| Compound | Case | Method | Remark | Stable defect charge at E$_{F}$ − E$_{V}$ = 0, with E$_{V}$ that of In$_{0.5}$Ga$_{0.5}$As [e] | Stable charge state at the CBM of In$_{0.5}$Ga$_{0.5}$As [e] |
|---|---|---|---|---|---|
| complex of added F and an As dangling bond (back bonds to two Ga and one In) in the vicinity of the Al$_{2}$O$_{3}$–In$_{0.5}$Ga$_{0.5}$As(110) interface | 0.6 Å from interface 1 into the In$_{0.5}$Ga$_{0.5}$As, whose upper (110) face abuts Al$_{2}$O$_{3}$ | DFT-HSE06 | one site in one model; shallow levels aren't counted; a lower structure may be missing; the passivant doesn't stay bonded at the defect; the defect moves or rebonds away from this site | 0.00 | -2 |